wurtzite GaN with Be on 4.17% of the cation sites and Sn on 4.17% of the cation sites (stress-free, one quasi-random Ga44Be2Sn2N48 cell) was studied in DFT-r2SCAN (remark: not checked against measurements), where its static relative permittivity ε$_{r}$ normal to c at constant strain equals 9.85 and its c-axis static dielectric constant, strain-clamped equals 10.91. NbIr [P4/mmm] (r2SCAN structure) was studied in r2SCAN with spin–orbit coupling (remark: the lattice has imaginary phonons at 295 K in one or more functionals), where its ρλ along the a axis at constant λ equals 5.83 ×10⁻¹⁶ Ω m², its ρλ along the c axis at constant λ equals 6.49 ×10⁻¹⁶ Ω m² and its ρλ product (constant mean free path, from the direction-averaged conductivity) equals 6.04 ×10⁻¹⁶ Ω m². An O atom (bonded to 1 In and 3 Zn; 2.66 Å from the defect) at an O vacancy (charge +2; the missing O was bonded to 1 In and 3 Zn; nearest metals Zn at 1.7 Å, In at 2.0 Å, Zn at 2.6 Å, Zn at 3.1 Å and Zn at 3.2 Å) in amorphous InZnO_x (In/Zn = 1/3) was studied in DFT-r2SCAN (remark: not checked against measurements; a learned potential made the glass; without the cell's charged background, about 0.2 eV higher per unit of positive charge; with the core hole its sign may differ), where its O 1s binding energy shift in the initial-state approximation, relative to the O mean in the pristine film equals 0.41 eV and its initial-state oxygen 1s core-electron binding energy minus that of the same atom without the defect equals 0.21 eV. Within harmonic transition-state theory on optB88-vdW//rev-vdW-DF2, TaCl$_{3}$* dissociation to TaCl$_{2}$* + Cl* over ε-TaN(10$\bar{1}$1) with N termination (remark: the same calculation in rev-vdW-DF2 missed its lab check on barriers) is found to have a log10(k$_{f}$/s⁻¹) at 200 °C of 9.4, a log10(k$_{f}$/s⁻¹) at 300 °C of 10.0, a log10(k$_{f}$/s⁻¹) at 400 °C of 10.3, a common logarithm of the rate constant of the back reaction in s⁻¹ per site, at 300 °C and unit coverages of 5.9 and a log10 of the reaction probability per gas-surface collision at 300 °C of 0.0. Within rev-vdW-DF2, Mo((CH3)3CN)(N(CH3)2)2 adsorbed on Si-terminated tetragonal MoSi2(112) is found to have a net adsorbate charge (Bader partitioning of the electron density) of -0.71 e, a Δφ on adsorption at 1.65 nm² per adsorbate of -1.09 eV and a highest harmonic wavenumber of the adsorbate of 3037 cm-1. Within scalar-relativistic ωB97M-V, an isolated pair of neutral I and Xe atoms (lowest electronic state found, relative to the separate atoms) (remark: not checked against measurements) is found to have an energy relative to the separated atoms at R = 1.4 Å of 83.58 eV, an energy relative to the separated atoms at R = 1.5 Å of 60.02 eV, an energy relative to the separated atoms at R = 1.6 Å of 43.19 eV, an energy relative to the separated atoms at R = 1.8 Å of 22.89 eV, an energy relative to the separated atoms at R = 2 Å of 12.10 eV and an energy relative to the separated atoms at R = 2.2 Å of 6.232 eV. N$_{2}$O* → N$_{2}$* + O* on Ir(111) was studied in optB88-vdW//rev-vdW-DF2 (remark: the same calculation in rev-vdW-DF2 missed its lab check), where its barrier height from the adsorbed reactant to the transition state equals 0.02 eV and its apparent activation energy relative to the gas-phase reactant equals -0.57 eV. wurtzite GaN alloyed with Sc at 16.7% of the cation sites (film orientation (0001), +1% biaxial strain, Ga$_{40}$Sc$_{8}$N$_{48}$ simulation cell, one quasi-random structure) was studied in r2SCAN+rVV10, where its Q$_{Bader}$(Ga), mean equals 1.65 e, its Q$_{Bader}$(Sc), mean equals 1.90 e and its Q$_{Bader}$(N), mean equals -1.69 e. Within ωB97X-D3(BJ), the product complex of the gas-phase ligand exchange Ir(acac)(CO)2 + SiCl4 → IrCl(CO)2 + SiCl3OC(CH3)(CHC(CH3)(O)) (singlet; acac: acetylacetonate) is found to have a Si-O internuclear distance for the bond formed in going from reactants to products of 1.76 Å and a Mayer bond index of the Si-O bond that the reaction creates of 1.73. Within ωB97M-V//r2SCAN+rVV10, the reaction Ga(CH3)2* + F* + CH4(g) → Ga(CH3)3* + HF(g) at a top Ga atom (originally bonded to 6 F) on GaF$_{3}$(01$\bar{1}$2) surface at a six-coordinate site (in-plane supercell area: 2.01 nm2) (remark: not checked against measurements; a state may be metastable) is found to have a reaction energy of ligand uptake of 1.75 eV. Within DFT-HSE06, a single O atom adsorbed on a suspended 2H-WSe$_{2}$ monolayer is found to have a favored charge state with the Fermi energy at the gap centre of 0.00 e and an only stable defect charge of 0.00 e. Within HSE06 on r2SCAN geometries, an O atom (bonded to 1 Ga and 2 Zn; 3.35 Å from the defect) at interstitial H (charge -1; as a hydroxyl; nearest metals Zn at 2.3 Å, Zn at 2.4 Å, Ga at 2.4 Å, Zn at 2.7 Å and Zn at 2.9 Å) in amorphous mixed oxide of indium, gallium and zinc in the atomic proportions 1:3:6 (remark: such values missed their lab check; a learned potential made the glass; metals trap two of the electrons, and in HSE06 such forms are almost never as stable as charge +1) is found to have a ¹⁷O quadrupole coupling constant (C_Q) of 4.81 MHz. Within harmonic transition-state theory on r2SCAN+rVV10//rev-vdW-DF2, the AlH(CH3)2 + RhCl(PF3)2 → AlH(CH3)2Cl + Rh(PF3)2 reaction with all species adsorbed on Al/Rh-terminated RhAl(110) (remark: the same calculation in rev-vdW-DF2 missed its lab check on barriers; a bond is so stretched that an adsorbate may be little more than its pieces; the barrier may be far too high, as the path may not begin at the reactant's lowest pose; only an estimate, as no saddle converged) is found to have a log10 of the forward rate constant in s⁻¹ at 200 °C, per site at unit coverages of -5.4, a log10 of the forward rate constant in s⁻¹ at 300 °C, per site at unit coverages of -2.5, a log10 of the forward rate constant in s⁻¹ at 400 °C, per site at unit coverages of -0.5 and a common logarithm of the rate constant of the back reaction in s⁻¹ per site, at 300 °C and unit coverages of -9.9. Within transition-state theory on r2SCAN+rVV10, the reaction MoO2Cl2 → MoO2Cl2* (between the inhibitors) at a full inhibitor layer of butanal (bound by butanal → C4H7O* + ½ H2; 5.9 per nm²) on bare molybdenum(110) (1.54 nm² slab cell, gas phase at 10 Pa) (remark: not checked against measurements; from a constrained structure, not a true saddle; the top may be a constrained point on the way into the layer; with estimated vibrations) is found to have a log10 of the reaction probability per surface collision at 400 °C of -9.4. One CO2 molecule in SiO$_{2}$ with an amorphous structure (at the migration bottleneck of one glass model, inside a ring with 7 Si and 7 O members, centred 2.06 Å from the nearest atom before gas insertion, tightest contact 2.55 Å from guest C to host O) was studied in transition-state theory on r2SCAN+rVV10 (remark: not checked against measurements; a learned potential made the glass; may hold only below about 10^4 Pa; uncertain by an order of magnitude or more; a real film may be far more permeable), where its log10 of that cell's dilute-gas permeability in mol/(m s Pa) at 25 °C equals -26.2. substitutional N at the O site in amorphous Al$_{2}$O$_{3}$ between two W(110) electrodes (site coordinated to 1 Al and 3 W, 1.4 Å from the electrode's surface plane at interface 1, 8.8×10¹³ cm⁻²) was studied in DFT-HSE06 (remark: one site in one model; unstable Bader basins), where its number of electrons transferred from the defect to the electrode (Bader) equals -0.26 and its Bader effective charge of the N atom (negative = electrons gained) equals -1.77 e. Within DD-r2SCAN, interstitial H in diamond cubic Si [Fd-3m] (net spin 1 μB at charge 0 and 0 μB at charge -1, in a metastable form at charge 0) (remark: one charge is never the lowest (negative U)) is found to have a configuration coordinate displacement ΔQ for the 0/-1 transition of 1.41 amu^½ Å and a max. atomic displacement, 0/-1 of 0.25 Å. the aqueous oxidation of the Si-Si bond of SiH2(OH)-SiH2CH3 (a cluster model of carbon-doped silicon) by peracetic acid (3 further explicit waters, etchant at 1 mol/L, multistep oxidation) was studied in ωB97M-V/C-PCM//B3LYP-D4 (remark: this method missed its lab check), where its free energy of the pre-reaction complex with respect to the isolated reactants at 25 °C equals 23.1 kJ mol⁻¹, its Gibbs energy change from the separated reactants to the first intermediate (adduct) at 25 °C equals 86.1 kJ mol⁻¹, its ΔG(IM2) relative to isolated reactants (adduct, T = 25 °C) equals 35.9 kJ mol⁻¹, its Gibbs energy of the third transition state relative to the separated reactants (2 Si-O bonds form, Si-Si breaks and O-O breaks, 25 °C) equals 80.5 kJ/mol and its G(product complex) − G(separated reactants) at 25 °C equals -533.3 kJ mol⁻¹. Within r2SCAN + transition-state theory with a kT/h prefactor, model 2 of the a-HfO$_{2}$/a-SiO$_{2}$ interface with a nearby oxygen vacancy (1.2 Å into the amorphous SiO2 from interface 1, total charge 0, reaction: Si-Si + a free H atom → Si• + H-Si, or a bridge of H) (remark: one path at one site in one model; not checked against measurements) is found to have a log10 of the ZPE-corrected reverse rate constant in s⁻¹ at 125 °C of 6.2 and a log10 of the ZPE-corrected reverse rate constant in s⁻¹ at 400 °C of 9.2. Within DFT-HSE06, an N vacancy near the interface of Al2O3 on GaN(0001) (0.9 Å into the GaN from interface 2, the N face, (000-1), of GaN against Al2O3, at a site bonded to 1 Al + 3 Ga) (remark: one site in one model; this method missed its lab check) is found to have a 69Ga isotropic hyperfine interaction at the main spin-bearing atom, charge state 0 of 2442.0 MHz. Within transition-state theory on r2SCAN+rVV10, the reaction WOCl4 → WOCl3* + Cl* (with one of the surface's O pulled off it and onto the W in the product's settled form) on amorphous Al$_{2}$O$_{3}$ surface with an OH density of 7.2 nm⁻² (1.11 nm² slab cell, gas phase at 10 Pa) (remark: this method missed its lab check on sticking probabilities; a higher saddle may lie on the way; includes a surface proton's move; one patch of a glass that a learned potential made; other bonds change too; the product can fall back, so it assumes a further step that takes 1 s; the slab has a lower form; with estimated vibrations) is found to have a log10 of the site-normalised net rate (s⁻¹) at 150 °C, parallel reactions not considered of 4.1, a log10 of the site-normalised net rate (s⁻¹) at 250 °C, parallel reactions not considered of 3.9, a log10 of the site-normalised net rate (s⁻¹) at 350 °C, parallel reactions not considered of 2.7 and a log10 of the site-normalised net rate (s⁻¹) at 450 °C, parallel reactions not considered of 0.3. polar orthorhombic Hf$_{0.5}$Zr$_{0.5}$O$_{2}$ (space group 29) with cation-site Ca at 3.12% and compensating O vacancies on 1.56% of the O sublattice (ε = 0% (biaxial), (001) film, Zr$_{16}$Hf$_{15}$CaO$_{63}$ SQS supercell, uniform P reversal along the tetragonal-mediated path) was studied in DFT-PBEsol (remark: the same calculation in r2SCAN+rVV10 missed its lab check; real films switch at far lower fields), where its intrinsic coercive field from the maximum slope of the switching path, forward equals 10.3 MV/cm and its theoretical intrinsic coercivity from the steepest slope of the polarization-reversal path, backward equals 8.3 MV/cm. Within rev-vdW-DF2 on r2SCAN+rVV10 geometries, the reaction Al-N + H2O → Al-OH + H-N of one molecule with one Al-N bond in Al$_{3}$O$_{3}$N with an amorphous structure (cleavage of one 1.87 Å bond chosen for a low-lying transition state, between an attacked Al bonded to 3 O and 1 N and a leaving N bonded to 4 Al at 87°, 116° and 129° to the cleaved bond) (remark: the same calculation in r2SCAN+rVV10 missed its lab check on reaction energies; a learned potential made the glass; other bonds change too; the search is unsure in glasses with a metal; the attacked bond doesn't fully break) is found to have a ΔE$_{rxn}$ (vs. free molecule + empty glass, negative = favourable) of 0.41 eV. monoclinic (P21/c) Hf0.5Zr0.5O2 with Ti on 6.25% of the cation sites (stress-free, one quasi-random Hf15Zr15Ti2O64 cell) was studied in r2SCAN+rVV10 (remark: not checked against measurements), where its energy referenced to the polar Pca21 structure equals -42.2 meV per formula unit.